With r2SCAN + SOC, we obtain for HfPtGa (space group P-62c) (r2SCAN structure) a ⟨vF⟩ of 2.65 ×10⁵ m/s.

With DFT-HSE06, we obtain for LiLaGe2 (space group Pnma) (r2SCAN structure, axes b < a < c) a ⟨vF⟩ of 4.59 ×10⁵ m/s.

Calculations on Y3Ni6Al2 (space group Im-3m) (r2SCAN structure) with DFT-r2SCAN yield a ⟨vF⟩ of 2.75 ×10⁵ m/s.

Calculations on Pd5In3 (space group Pbam) (r2SCAN structure, axes c < a < b) with DFT-PBEsol yield a ⟨vF⟩ of 5.16 ×10⁵ m/s.

With r2SCAN + SOC, we obtain for NiGe2 (space group Cmce) (r2SCAN structure, axes c < b < a) a ⟨vF⟩ of 7.09 ×10⁵ m/s.

With LAK, we obtain for B1 lutetium monotelluride (r2SCAN structure) (remark: without dispersion, so weakly bound layers or chains may lie too far apart; the lattice has imaginary phonons at 295 K in one or more functionals) a ⟨vF⟩ of 8.91 ×10⁵ m/s.

With DFT-HSE06, we obtain for YMgGa (space group P-62m) (r2SCAN structure) a ⟨vF⟩ of 5.38 ×10⁵ m/s.

Calculations on Y3Cu4Sn4 (space group Immm) (r2SCAN structure, axes a < b < c) with DFT-HSE06 yield a ⟨vF⟩ of 7.85 ×10⁵ m/s.